Simulation summary

PBE predicts that VReB (space group Cmcm) has an energy relative to competing phases of 24 meV atom⁻¹. r2SCAN gives LuNi3Zn2 (space group P6/mmm) an energy relative to competing phases of 28 meV atom⁻¹. r2SCAN predicts that TlInS2 (thallium indium disulfide) (space group I-4m2, no. 119) has an energy relative to competing phases of 32 meV atom⁻¹. r2SCAN predicts that In3PH2Te3 (space group P1) has an energy relative to competing phases of 77 meV atom⁻¹. r2SCAN gives AlIn2NaF6 (space group Fm-3m, no. 225) an energy relative to competing phases of 48 meV atom⁻¹. r2SCAN+U gives VO (vanadium monoxide) (space group P63/mmc, no. 194) an energy relative to competing phases of 34 meV atom⁻¹. r2SCAN+D3 predicts that clinocervantite (antimony tetroxide) has an energy relative to competing phases of -86 meV atom⁻¹. r2SCAN gives Zr2ON2 (space group Fddd) an energy relative to competing phases of 185 meV atom⁻¹. r2SCAN+rVV10 gives CdMg2As2 (space group Cm, no. 8) an energy relative to competing phases of 39 meV atom⁻¹ and a cohesive energy (E_coh) of 2.75 eV per atom. r2SCAN gives CuBeInS3 (space group Cc) an energy relative to competing phases of 31 meV atom⁻¹. r2SCAN+rVV10 gives Y3O3ICl2 (space group C2/m, no. 12) an energy relative to competing phases of 25 meV atom⁻¹. r2SCAN+rVV10 predicts that ordered Mg2.5Cd0.5As2 (space group P3m1, no. 156) has an energy relative to competing phases of 20 meV atom⁻¹. r2SCAN+rVV10 predicts that Tl4HgTe3 (space group Iba2) has an energy relative to competing phases of 4 meV atom⁻¹. r2SCANh gives Ti2Lu5NaO12 (space group P-1, no. 2) an energy relative to competing phases of 50 meV atom⁻¹. r2SCAN+rVV10 gives MoAcBO6 (space group P21, no. 4) an energy relative to competing phases of -12 meV atom⁻¹ and a cohesive energy (E_coh) of 6.59 eV per atom. r2SCAN+rVV10 gives NbMnPb2O6 (space group P1, no. 1) an energy relative to competing phases of 21 meV atom⁻¹.